zinc metasilicate (ZnSiO3) in #8, +1% axial strain in the [001] direction
functional: PBEsol
me*: 0.31 m_0

magnesium cadmium zinc selenide Mg2CdZnSe4 in #166
functional: RPBE
me*: 0.22 m_0

strontium hafnium titanium oxide Sr3HfTi2O9 in #123, under biaxial strain of -1% in the (100) plane
functional: PBEsol
me*: 0.60 m_0

ScAlO3 in R3c, +2.4% uniaxial strain along [11-20]
functional: PBE
remark: doubtful
me*: 2.77 m_0

2H-GeSi, under biaxial strain of +1.5% in the (0001) plane
functional: GFN1-xTB (tight binding)
me*: 0.27 m_0

Tl2CO3 in C2/m, +4.5% biaxial strain in the (010) plane, other dimensions held
functional: r2SCAN
remark: doubtful
me*: 0.78 m_0

Al2Ga6S2Se3Te3 in #6, P = 4.5 GPa
functional: PBE+D3(BJ)
me*: 0.49 m_0

Al2AsInP2 in #44, same cell size and shape as GaAl2P2As
functional: r2SCAN
me*: 0.32 m_0

S4SeZn5 in #119, under biaxial strain of +2.4% in the (001) plane
functional: r2SCAN
me*: 0.18 m_0

C2PbSi in #115
functional: LDA
me*: 0.29 m_0

cesium rubidium fluoride CsRbF2 in #123
functional: mBJ
me*: 0.73 m_0

CuInW2O8 in P2
functional: PBEsol
remark: doubtful
me*: 1.99 m_0

zinc-blende GaAs in F-43m
functional: PBEsol
me*: 0.03 m_0
measured: electron mass = 0.067 m_e (cubic, 300 K)

C5Si4Sn in #44, under biaxial strain of +1% in the (001) plane
functional: mBJ
remark: doubtful
me*: 0.36 m_0

GeO8TiZr2 in #25, same cell size and shape as HfZr2TiO8
functional: LDA
me*: 0.53 m_0

potassium silver tin fluoride KAgSnF6 in #216
functional: PBE+D3(BJ)
me*: 0.52 m_0

Al3AsP2 in #156, under biaxial strain of +1.6% in the (0001) plane
functional: LDA
me*: 0.32 m_0

LaNO2Zr in #51
functional: PBEsol
me*: 0.49 m_0

barium aluminum hafnium oxide BaAl2HfO6 in #44
functional: r2SCAN
me*: 1.53 m_0

Ge3Hf3N8 in #146
functional: PBEsol
me*: 0.31 m_0

cadmium mercury zinc sulfide CdHgZn2S4 in #156, under biaxial strain of -3% in the (0001) plane
functional: PBEsol
me*: 0.09 m_0

B6N5P in #187
functional: PBE+D3(BJ)
me*: 0.11 m_0

AlInO3 in R-3c
functional: PBEsol
me*: 0.28 m_0

yttrium indium gallium oxide YIn2GaO6 in #146
functional: PBE
me*: 0.25 m_0

In3GaTe2Se2 in P3m1, +1% uniaxial strain along [1-100]
functional: r²SCAN+D3(BJ)
me*: 0.10 m_0

Ga2Al5As5Sb2 in R3m
functional: PBEsol
remark: doubtful: the gap is so narrow that the bands may be inverted
me*: 0.35 m_0

aluminum yttrium lutetium oxide Al2YLuO6 in #6
functional: PBE
me*: 0.39 m_0

tantalum niobium oxide Ta3NbO10 in #38
functional: PBE
me*: 0.88 m_0

Ga3In9S5Se6Te in #157
functional: PBEsol+D3(BJ)
me*: 0.10 m_0

Ta3VO10 in Amm2, +1.6% biaxial strain in the (001) plane
functional: PBEsol
remark: doubtful
me*: 1.22 m_0

calcium strontium tin oxide CaSrSn2O6 in #123
functional: PBEsol
me*: 0.21 m_0

Ag2TaNbO6 in P4/m
functional: PBEsol
me*: 0.38 m_0